Simulation summary

| Formula | System | Functional | Remark | Result |
|---|---|---|---|---|
| surface reaction RuCl2(CO)3_ads → RuCl2(CO)2_ads + CO_ads on Ru(0001) with an Al precoverage of 13.8 × 10¹⁴ atoms/cm² | 1.02 nm² cell | harmonic transition-state theory on r2SCAN+rVV10//rev-vdW-DF2 | the same calculation in rev-vdW-DF2 missed its lab check on clean surfaces' barriers; an adsorbed state may be short-lived; it may split as it lands; the surface itself rearranges; only an estimate, as no saddle converged; may be too fast, as any rise to the separated fragments isn't counted | log10 of the forward rate constant in s⁻¹ at 200 °C -0.3; log10 of the forward rate constant in s⁻¹ at 300 °C 2.1; log10 of the forward rate constant in s⁻¹ at 400 °C 3.8 |
| reaction IrF6* + B* → IrF5* + BF* on Ir(211) precovered with 3.7 B per nm² | 1.09 nm² cell | harmonic transition-state theory on r2SCAN+rVV10//rev-vdW-DF2 | the same calculation in rev-vdW-DF2 missed its lab check on clean surfaces' barriers; the barrier may be too high, as the path starts above the reactants' lowest state; may be too fast, as any rise to the separated fragments isn't counted | log10 k_fwd (s⁻¹ per site, unit coverages) at 200 °C 4.4; log10 k_fwd (s⁻¹ per site, unit coverages) at 300 °C 5.8; log10 k_fwd (s⁻¹ per site, unit coverages) at 400 °C 6.8 |
| the reaction Ta(NH3)(Cp)* → Ta(NH2)(Cp)* + H* on N-terminated ε-TaN(10-11) | - | harmonic transition-state theory on r2SCAN+rVV10//rev-vdW-DF2 | the same calculation in rev-vdW-DF2 missed its lab check on barriers; the barrier may be far too high, as the path may not begin at the reactant's lowest pose | log10 of the forward rate constant in s⁻¹ at 200 °C 4.7; log10 of the forward rate constant in s⁻¹ at 300 °C 6.4; log10 of the forward rate constant in s⁻¹ at 400 °C 7.6; base-10 logarithm of the per-site reverse rate constant in s⁻¹ at 300 °C and unit coverages -7.3 |
| AlH(CH2CHCH2)* → Al(CH2CHCH2)* + H* on the Al-terminated NiAl(100) surface | - | harmonic transition-state theory on RPBE//rev-vdW-DF2 | - | log10 of the forward rate constant in s⁻¹ at 200 °C 11.1; log10 of the forward rate constant in s⁻¹ at 300 °C 11.6; log10 of the forward rate constant in s⁻¹ at 400 °C 11.9; base-10 logarithm of the per-site reverse rate constant in s⁻¹ at 300 °C and unit coverages 9.9 |
| the reaction MoCp(CO)2(NO)* + O* → MoCp(CO)(NO)* + CO2* on Mo(111) | - | harmonic transition-state theory on rev-vdW-DF2 | this method missed its lab check on barriers; an adsorbate's ring lies on the surface, and has nearly left its metal; a much lower path may exist; the path's real top is probably higher; only an estimate, as no saddle converged | log10 k_fwd (s⁻¹ per site, unit coverages) at 200 °C -15.5; log10 k_fwd (s⁻¹ per site, unit coverages) at 300 °C -10.6; log10 k_fwd (s⁻¹ per site, unit coverages) at 400 °C -7.2 |
| reaction Al(hfac)Cl2* → Al(hfac)Cl* + Cl* on Al/Cu-terminated θ-CuAl2(101) | hfac: hexafluoroacetylacetonate | harmonic transition-state theory on rev-vdW-DF2 | this method missed its lab check on barriers; the surface itself rearranges; an earlier saddle may be higher | log10 of the forward rate constant in s⁻¹ at 200 °C 10.0; log10 of the forward rate constant in s⁻¹ at 300 °C 10.5; log10 of the forward rate constant in s⁻¹ at 400 °C 10.8 |
| reaction RhCl(PF3)2* + Si* → Rh(PF3)2* + SiCl* on Rh(211) precovered with 4.5 Si per nm² | 1.78 nm² cell | harmonic transition-state theory on RPBE//rev-vdW-DF2 | a bond is so stretched that an adsorbate may be little more than its pieces; it may split as it lands; may be too fast, as any rise to the separated fragments isn't counted | log10 k_fwd (s⁻¹ per site, unit coverages) at 200 °C 3.8; log10 k_fwd (s⁻¹ per site, unit coverages) at 300 °C 5.4; log10 k_fwd (s⁻¹ per site, unit coverages) at 400 °C 6.5 |
| elementary step Si2Cl6* → SiCl2SiCl3* + Cl* on the Ni/Si-terminated NiSi(111) surface precovered by 0.6 iPr-dad nm⁻² | 1.54 nm² cell, iPr-dad: 1,4-diisopropyl-1,4-diazabutadiene | harmonic transition-state theory on RPBE//rev-vdW-DF2 | may be too fast, as any rise to the separated fragments isn't counted; the reactant is unbound in this method, so this means little | log10 of the forward rate constant in s⁻¹ at 200 °C 1.7; log10 of the forward rate constant in s⁻¹ at 300 °C 3.6; log10 of the forward rate constant in s⁻¹ at 400 °C 5.0 |
| the reaction TiCpCl3* → Ti(cyclo[CCHCHCHCH])Cl3* + H* on Si-terminated C54-TiSi2(111) precovered with 3.3 (Cp) per nm² | 1.82 nm² cell | harmonic transition-state theory on optB88-vdW//rev-vdW-DF2 | the same calculation in rev-vdW-DF2 missed its lab check on clean surfaces' barriers; a lower path may have been missed; may be too fast, as any rise to the separated fragments isn't counted | log10 of the forward rate constant in s⁻¹ at 200 °C -5.6; log10 of the forward rate constant in s⁻¹ at 300 °C -2.6; log10 of the forward rate constant in s⁻¹ at 400 °C -0.4; log10(sr) at 300 °C, with sr the reactive sticking coefficient without blocking by the layer -12.8 |
| AlCl3(ads) → AlCl2(ads) + Cl(ads) on Al-terminated RuAl(100), PF3-precovered at 1.9 nm⁻² | 1.07 nm² cell | harmonic transition-state theory on RPBE//rev-vdW-DF2 | may be too fast, as any rise to the separated fragments isn't counted | log10 of the forward rate constant in s⁻¹ at 200 °C 8.3; log10 of the forward rate constant in s⁻¹ at 300 °C 9.1; log10 of the forward rate constant in s⁻¹ at 400 °C 9.7; log10(sr) at 300 °C, with sr the reactive sticking coefficient without blocking by the layer 0.0 |
| reaction HfHCpN* → HfH(Cp)* + N* on Hf/N-terminated HfN(100) | - | harmonic transition-state theory on rev-vdW-DF2 | this method missed its lab check on barriers | log10 of the forward rate constant in s⁻¹ at 200 °C -17.4; log10 of the forward rate constant in s⁻¹ at 300 °C -12.1; log10 of the forward rate constant in s⁻¹ at 400 °C -8.4; base-10 logarithm of the per-site reverse rate constant in s⁻¹ at 300 °C and unit coverages 10.0 |
| step Al(CH3)2ClF* + ZrF3* → Zr(CH3)F3* + Al(CH3)ClF* on ZrAl3(110) (D0_23 structure, Al-terminated) | - | harmonic transition-state theory on RPBE//rev-vdW-DF2 | the saddle is only one stage's, and another may be higher; the barrier may be too low, as DFT didn't follow the whole path; DFT didn't follow the whole path | log10 k_fwd (s⁻¹ per site, unit coverages) at 200 °C -0.4; log10 k_fwd (s⁻¹ per site, unit coverages) at 300 °C 1.8; log10 k_fwd (s⁻¹ per site, unit coverages) at 400 °C 3.3; base-10 logarithm of the per-site reverse rate constant in s⁻¹ at 300 °C and unit coverages -0.1 |
| reaction MoO2Cl2* + H* -> MoO2Cl* + HCl* on silicon-terminated Mo3Si(110) precovered with 14.8 H/nm² | 1.35 nm² cell | harmonic transition-state theory on RPBE//rev-vdW-DF2 | the layer rearranges into a higher form than its reference, and a lower one may exist; an adsorbed state may be short-lived; may be too fast, as any rise to the separated fragments isn't counted | log10 k_fwd (s⁻¹ per site, unit coverages) at 200 °C 6.8; log10 k_fwd (s⁻¹ per site, unit coverages) at 300 °C 8.1; log10 k_fwd (s⁻¹ per site, unit coverages) at 400 °C 9.0 |